First-principles data

r²SCAN+rVV10 predicts that a C atom (in a molecule with no bond to the surface; bonded to 3 H and O) of intact adsorbed SiMe3(OMe) on amorphous SiO2 with 4.1 OH per nm² (coverage 0.69 per nm²) (remark: one small patch, and a learned potential made the glass; the surface is metastable, as it has a lower form) has a bond length d(C-H) of 1.09 Å, a bond length d(C-O) of 1.43 Å and a height above the topmost non-hydrogen atom of the adsorbate-free surface of -0.8 Å.
r²SCAN+rVV10 gives a C atom (in C2H6FSi; bonded to 3 H and Si; one of 2 alike) of reacted SiMe3F (split into C2H6FSi (on Ru) and CH3 (on Ru)) on bare Ru(0001) (coverage 0.99 per nm²) (remark: other products may be lower) a bond length d(C-H) of 1.09 Å, a bond length d(C-Si) of 1.88 Å and a height above the topmost non-hydrogen atom of the adsorbate-free surface of 3.4 Å.